DFT results

Within DFT-PBEsol, a cobalt-for-nickel substitution (Co_Ni) (site 3 of 3) in monoclinic Ni₃PdPt₂ (C2) (site fraction 1/18) is found to have an energy of substitution of 0.01 eV.
Within MACE-MPA-0 (machine-learned potential), a molybdenum-for-iron substitution (Mo_Fe) in hexagonal Fe₆CaGe₆ (P6/mmm) (site fraction 1/18) is found to have an energy of substitution of 0.58 eV.
A fluorine-for-sulfur substitution (F_S) (site 4 of 4) in 6R-tantalum(IV) sulfide (site fraction 1/16) was studied in HSE06+D3(BJ), where its energy of substitution equals -1.22 eV.
A palladium-for-silicon substitution (Pd_Si) in Mn5Si3-type Y₅Si₃ (site fraction 1/12) was studied in hybrid DFT (HSE06), where its energy of substitution equals 0.58 eV.
An erbium-for-niobium substitution (Er_Nb) in cubic NbO (niobium monoxide) (Pm3̄m) (site fraction 1/12) was studied in SevenNet-l3i5 (machine-learned potential), where its energy of substitution equals -1.12 eV.
Within AM05, Se substituting for Br in Cs2MoBr6 (Fm-3m) (1 in 24) (remark: doubtful: it includes the strain energy of another functional's geometry) is found to have an energy of substitution of 0.84 eV.
A sodium-for-titanium substitution (Na_Ti) in B11 AgTi (site fraction 1/16) was studied in DFT (r2SCAN), where its energy of substitution equals 2.56 eV.
Within DFT-PBEsol, a sulfur-for-phosphorus substitution (S_P) (site 2 of 3) in rhombohedral Al₇P₃AsSb₃ (R3m) (site fraction 1/9) (remark: doubtful: it relaxed to a cell whose proportions differ from the given one's by over 8%) is found to have an energy of substitution of 0.17 eV.
Within DFT-PBEsol, a lithium-for-tantalum substitution (Li_Ta) in 211 MAX phase AlTa₂C (site fraction 1/16) (remark: doubtful) is found to have an energy of substitution of 1.71 eV.
Y substituting for Sm in SmSeO3Cl (Pnma) (1 in 4) was studied in DFT-PBEsol, where its energy of substitution equals -1.19 eV.
A tin-for-gallium substitution (Sn_Ga) in monoclinic Al₃GaN₃P (Cm) (site fraction 1/4) was studied in hybrid DFT (HSE06) (remark: doubtful: it includes the strain energy of another functional's geometry), where its energy of substitution equals 1.53 eV.
A chlorine-for-sulfur substitution (Cl_S) (site 5 of 6) in trigonal ZnHg₃Cd₂S₆ (P3m1) (site fraction 1/24) was studied in DFT (LDA) (remark: doubtful: it includes the strain energy of another functional's geometry), where its energy of substitution equals 0.14 eV.